crystal; space group; case; functional; remark; result
Hf2IrPtCu2Al2; P-4m2, tetragonal; -; LDA; -; computed VBM–CBM gap 0.00 eV
LuAlTa2O8; P2, monoclinic; -; AK13; -; "optical absorption threshold at 10 per micron 4.814 eV; reflectivity R(λ = 589 nm) 12.93 %; refractive index at 589 nm 2.123; k (589 nm) 0.000; refractive index at 193 nm 1.884; k (193 nm) 1.125"
Pd3Ni3Ag2AuGa6; R3, rhombohedral; -; r2SCAN; -; "density 9.464 g/cm^3; mean nearest-neighbour distance 2.528 Å; length of lattice vector a 7.080 Å; c-axis length 16.08 Å; mean radius of the first coordination shell around the gallium site 2.655 Å"
niobyl arsenate (NbAsO5); P4/nmm, tetragonal; -; rSCAN; doubtful: it includes the strain energy of another functional's geometry; E_f -2.16 eV per atom
CdZn3Te4; P-4m2, tetragonal; -; Stillinger-Weber (force field); -; "elastic constant C44 21.86 GPa; Poisson's ratio (Hill) 0.321; speed of sound (longitudinal, polycrystalline) 3.651 km/s; transverse elastic wave velocity in the polycrystal 1.874 km/s; Debye characteristic temperature from elastic data 201.8 K"
strontium hexafluoroplumbate(IV) (SrPbF6); R-3, rhombohedral; -; r2SCAN; -; incompressibility 52 GPa
cadmium tin diphosphide chalcopyrite; -; +3% (001) biaxial strain; PBEsol; -; mean atomic volume 25.5 A^3/atom
NbWMo4; Cmmm, orthorhombic; -; SevenNet-0 (machine-learned potential); -; lowest optical phonon frequency at Γ (imaginary shown as negative) 44.98 cm-1
nickel cyanamide (NiCN2); Cmcm, orthorhombic; -; HSEsol; -; largest atomic spin magnetic moment 1.543 Bohr magnetons
In4NSb3; R3m, rhombohedral; pressure: 6 GPa; r2SCAN; -; "length of lattice vector a 4.203 Å; c-axis length 42.59 Å; density 6.411 g/cm^3; mean nearest-neighbour distance 2.519 Å; minimum distance from Sb to its nearest neighbors 2.687 Å; d_max from Sb to its first coordination shell 2.767 Å"
Na3InCl6; R-3, rhombohedral; -; TASK; doubtful; mh* (harmonic average over directions) 6.478 m_0
MnFe2PtNi2; P4mm, tetragonal; -; PBEsol; doubtful; "length of lattice vector a 2.617 Å; c-axis length 10.46 Å; density 11.11 g/cm^3; mean nearest-neighbour distance 2.504 Å"
LaTaSbO6; P312; -; SevenNet-l3i5 (machine-learned potential); -; mean atomic volume 15.0 A^3/atom
In6N2P3Sb; Pm; +1% biaxial strain in the (010) plane; r2SCAN; -; computed VBM–CBM gap 0.00 eV
SnGeSi6; I-4, tetragonal; -1.2% (100) biaxial strain; r2SCAN; -; electron effective mass 0.27 m_0
C28H30O2S2; P-1, triclinic; -; HSE06+D3; -; electron effective mass 2.49 m_0
Co3Ni2Si5; C2/m; -; r2SCAN; -; "density 6.859 g/cm^3; mean nearest-neighbour distance 2.370 Å; length of lattice vector a 11.57 Å; unit-cell parameter b 3.929 Å; c-axis length 4.790 Å; interaxial angle β in the conventional cell 104.9 deg"
MoSnS2Se2; R3m, rhombohedral; pressure: 3 GPa; PBEsol+DMFT; -; "maximum dynamically screened moment of a d shell in the paramagnetic state 0.000 Bohr magnetons; instantaneous d-shell moment (maximum over sites) 1.772 Bohr magnetons; quasiparticle mass renormalisation 1.019"
HfCuIr2Co2Al2; P-4m2, tetragonal; +1.5% (001) biaxial strain; vdW-DF3-opt2; -; density of states within about 0.2 eV of the Fermi energy 0.367 states/eV per atom
LaPd; Cmcm, orthorhombic; -; HSE06; -; computed VBM–CBM gap 0.00 eV
SrPtAs2; Cmcm, orthorhombic; -; PET-OMat-S (machine-learned potential); -; mean atomic volume 22.5 A^3/atom
KV2S2O; P4/mmm, tetragonal; +0.8% (001) biaxial strain; HSE06; -; magnetic moment per atom 0.00 μ_B/atom
C9H9NO2; P-1, triclinic; +1.2% (001) biaxial strain; rVV10; -; "E_strained − E_unstrained 0.218 meV/atom; average in-plane normal stress (+ tensile, − compressive) 0.306 GPa"
RbCrSe2O8; P-3; spins parallel; PBEsol; -; magnetic moment per atom 0.25 μ_B/atom
VNiAs; Pnma, orthorhombic; -; rMS-RPBEl; doubtful: it includes the strain energy of another functional's geometry; E_f -0.47 eV per atom
La4MnPdN4; Cmmm, orthorhombic; -; SevenNet-0 (machine-learned potential); -; E_f -1.04 eV per atom
Rb3ErV2O8; P-3m1; +2.4% biaxial strain in the (11-20) plane; HSE06; not the ground state; largest atomic spin magnetic moment 2.958 Bohr magnetons
Ga2Al2NAs3; Cm; -; r2SCAN; -; mean distance d_avg of the 4 nearest atoms from the As site 2.424 Å
Mg2Y6N; Fm-3m, cubic; -1.6% (001) biaxial strain; PBEsol; -; computed VBM–CBM gap 0.00 eV
AuIn2Bi; R3m; -; SevenNet-0 (machine-learned potential); -; "isotropic shear modulus μ (Hill approximation) 5.04 GPa; Young's modulus E in the Hill approximation 14.55 GPa; elastic constant C11 52.37 GPa; elastic constant C12 41.88 GPa; elastic constant C13 38.97 GPa; elastic constant C33 42.54 GPa"
MgZnO2; R-3m, rhombohedral; -; PBEsol+D3; -; E_f -2.26 eV per atom
Sc4PdPt2Ga; R-3m, rhombohedral; ε_[0001] = -0.75%, uniaxial; r2SCAN; -; mean atomic volume 17.9 A^3/atom